[r2SCAN+D3(BJ)] NbRbF3 in No. 221, using the RbVF3 cell parameters (remark: doubtful: a missing or small moment may come from starting with too little spin, or none): average DOS within approximately ±0.4 eV of the Fermi level = 0.810 states/eV per atom
[r2SCAN+SOC] Pd4Ru2Sc3Zr3 in No. 139, biaxially strained by +1.6% in the (110) plane, cell otherwise fixed: average DOS within approximately ±0.4 eV of the Fermi level = 0.649 states/eV per atom, strain energy per atom = 9.321 meV atom⁻¹, mean in-plane stress σ_∥ (positive = tensile) = 4.931 GPa
[HSE] Ni4Y2Ge2SbAs in No. 38: average DOS within approximately ±0.4 eV of the Fermi level = 0.317 states/eV per atom, Hill-averaged shear modulus G_H = 47.16 GPa, Young's modulus E in the Hill approximation = 125.3 GPa, highest Γ-point phonon frequency of the simulation cell = 269.4 cm^-1, YNi2GeAs–YNi2GeSb mixing energy (I4mm endmembers as reference) = -3.091 meV atom⁻¹, polycrystalline Poisson's ratio ν (Hill average) = 0.329
[r²SCAN] ZnMgBa2Ge2 in No. 115: average DOS within approximately ±0.4 eV of the Fermi level = 0.129 states/eV per atom, highest Γ-point phonon frequency of the simulation cell = 266.9 cm^-1, BaMgGe–BaZnGe mixing energy (P4/nmm endmembers as reference) = 7.619 meV atom⁻¹
[r2SCAN+D3(BJ)] Au5Mo in No. 10: average DOS within approximately ±0.4 eV of the Fermi level = 0.493 states/eV per atom, spin polarization near the Fermi level = 5.82 %, highest spin moment of any atom = 2.502 μB
[r2SCAN+SOC] TaZr3Ti2N6 in P-3m1: average DOS within approximately ±0.4 eV of the Fermi level = 0.383 states/eV per atom
[optPBE-vdW] ordered Sn2Se0.5S2.5 in No. 6: average DOS within approximately ±0.4 eV of the Fermi level = 0.432 states/eV per atom, Sn2Se3–Sn2S3 mixing energy (R-3m endmembers as reference) = -1.108 meV atom⁻¹
[vdW-DF3-opt2] RuNiSrGe2 in No. 22: average DOS within approximately ±0.4 eV of the Fermi level = 0.448 states/eV per atom
[r2SCAN+SOC] Pd3Te2 in No. 155: average DOS within approximately ±0.4 eV of the Fermi level = 0.357 states/eV per atom
[DFT-LDA] 1T-titanium diselenide in No. 164: average DOS within approximately ±0.4 eV of the Fermi level = 0.386 states/eV per atom
[GGA-PBEsol] NbHf2C3 in No. 12: average DOS within approximately ±0.4 eV of the Fermi level = 0.255 states/eV per atom
[r²SCAN] Ag2B in No. 58, using the Pd2B cell parameters: average DOS within approximately ±0.4 eV of the Fermi level = 0.453 states/eV per atom, highest Γ-point phonon frequency of the simulation cell = 619.3 cm^-1
[optPBE-vdW] PdNiNb2Ta2 in No. 99: average DOS within approximately ±0.4 eV of the Fermi level = 0.830 states/eV per atom, TaNbPd–TaNbNi mixing energy (P4/nmm endmembers as reference) = 3.807 meV atom⁻¹
[r²SCAN] Au3SiF7 in No. 8, using the Ag3SiF7 cell parameters: average DOS within approximately ±0.4 eV of the Fermi level = 0.191 states/eV per atom
[r²SCAN] Hf2ZrGa3Al6 in Fmmm: average DOS within approximately ±0.4 eV of the Fermi level = 0.288 states/eV per atom
[AM05] MoTa2CN2 in No. 40: average DOS within approximately ±0.4 eV of the Fermi level = 0.218 states/eV per atom